Simulation summary

When the (1 1 0) facet of InMnTi2 in P4/mmm (d_slab = 8.5 Å) is calculated with HISS, the work function is 4.6 eV.
We ran MS-B86bl on the (0 0 1) facet of Al2GaMg2 in P2/m (d_slab = 6.9 Å) and found that its average DOS within approximately ±0.2 eV of the Fermi level is 0.383 states/eV per atom.
We ran rev-vdW-DF2 on BiAgCuF8 in Cm and found that its spin polarization near the Fermi level is -2.00 % and its largest on-site spin moment is 0.611 μ_B.
When Sb(Mg) in MgB2GeO6 in R-3 (14.3% Sb doping) is calculated with r²SCAN, the unit cell dimension a is 4.614 angstrom, the lattice parameter c is 14.67 angstrom, the avg. dopant–NN distance (6 neighbors) is 2.262 angstrom and the relative change in mean atomic volume is 3.693 %.
When neutral V(Ga) (site 4 of 6) in Ga6PAs4Sb in Pmm2 (24-atom cell, chemical potentials of the pure elements) is calculated with PBEsol (remark: doubtful), the E_f is 2.9 eV.
We ran MS-PBEl on a thin film exposing the (100) face of AlZr2Si2 (thickness: approx. 8 Å, indexing: ordered cell, substitution: Ga for outermost Al) and found that its average DOS within approximately ±0.2 eV of the Fermi level is 0.493 states/eV per atom.
We ran SG4 on the (1 0 0) facet of Y4SiGeS2 in I-4m2 (d_slab = 14.1 Å) and found that its work function is 3.6 eV.
We ran N12-SX on the (0 1 0) facet of HfLi2K2Se4 in C2/m (d_slab = 8.0 Å) and found that its calculated electronic band gap is 2.6 eV.